{"formula": "Ga1 In1 N6 Y4", "sg": "C2/m, #12", "xc": "MS2", "reciprocal of the direction-averaged inverse hole effective mass [m₀]": 0.561}
{"formula": "C14H14Cl2N2OZn", "sg": "P-1, #2", "xc": "r2SCAN+D3(BJ)-ATM", "E_f [eV per atom]": -0.3}
{"formula": "As1 Cl1 Te1", "sg": "C2/m, #12", "xc": "HSE06+D3", "crystal density [g cm⁻³]": 4.870, "nearest-neighbor distance averaged over all atoms [Å]": 2.675, "unit cell dimension a [Å]": 13.08, "cell length b [Å]": 3.872, "lattice parameter c [Å]": 8.428, "cell angle beta (conventional cell) [degrees]": 130.5}
{"formula": "Al1 As4 B1 In2", "sg": "Amm2, #38", "xc": "GGA-PBEsol", "E_f [eV per atom]": 0.0}
{"formula": "SrCoPdO6", "sg": "P312", "xc": "N12", "net spin moment [μB per atom]": 0.3}
{"formula": "Cs1 Ga1 Te2", "sg": "Ama2, #40", "case": "+1.5% [100]/[001] shear strain", "xc": "r²SCAN", "reciprocal of the direction-averaged inverse hole effective mass [m₀]": 0.923, "total energy per atom referenced to zero strain [meV atom⁻¹]": -0.003, "σ_shear [GPa]": -0.001}
{"formula": "Cd2 Pb1 Se1 Te2", "sg": "P3m1, #156", "xc": "r2SCAN+SOC", "reciprocal of the direction-averaged inverse hole effective mass [m₀]": 0.281}
{"formula": "Pt4 Se10 Sn1", "sg": "C2/m, #12", "case": "pressurized to 3 GPa", "xc": "rev-vdW-DF2", "volume [Å³/atom]": 21}
{"formula": "Ca1 S1 Se1 Zn1", "sg": "P6_3mc, #186", "xc": "MACE-MPA-0 (machine-learned potential)", "volume [Å³/atom]": 28}
{"formula": "Cl3 Hf1 K1", "sg": "P6_3/mmc, #194", "xc": "PET-OMat-S (machine-learned potential)", "remark": "without LO-TO splitting", "ω_max(Γ) [1/cm]": 268}
{"formula": "Ge1 In2 Sn5 Ti4", "sg": "Cm, #8", "xc": "r²SCAN", "volume [Å³/atom]": 20}
{"formula": "211 MAX phase vanadium aluminium carbide", "case": "ε_biax = -1.6% in the (11-20) plane", "xc": "GGA-PBEsol", "electronic DOS in a window of about ±0.2 eV centered on the Fermi energy [states/eV per atom]": 0.537, "total energy per atom referenced to zero strain [meV atom⁻¹]": 7.855, "average in-plane stress (tensile positive) [GPa]": -6.727}